DFT results

When the (010) surface of Ba2SbSnP (P21/m) (9.2 Å film) is calculated with GGA-PBEsol, the theoretical electronic band gap is 0.84 eV.

When a (111) slab of Rb2ZrBr6 (Fm-3m) (18.4 Å thick film) is calculated with TASK, the theoretical electronic band gap is 3.90 eV.

We ran HSEsol on a (110) slab of yttrium tantalate (I4_1md) (12.2 Å thick film) and found that its theoretical electronic band gap is 5.01 eV. Experimentally, bulk YTaO4 (phase not stated) has an optical gap of 5.1 eV (absorbance spectrum).

When a film, in (100) orientation, of Fe2Pd8Ag (about 13 Å thick, orientation given in the ordered crystal's axes, with nickel in place of the outermost iron) is calculated with HSE06, the theoretical electronic band gap is 0.00 eV.

We ran HSE06 on a (010) slab of InSb3Se6 (P2_1/m) (4.1 Å thick film) and found that its theoretical electronic band gap is 1.89 eV.

When a (100) slab of Gd2S3-type scandium oxide (Pnma) (5.6 Å thick film) is calculated with HSE06, the theoretical electronic band gap is 5.15 eV. Measurements on bulk Sc2O3 (Ia-3) find a band gap of 6.0 eV (approximate).

We ran GGA-PBEsol on the (110) surface of YZrCo2 (P4/mmm) (4.5 Å film) and found that its theoretical electronic band gap is 0.00 eV.

We ran N12 on La2Ni3MnSi4 (P-4m2) and found that its theoretical electronic band gap is 0.00 eV.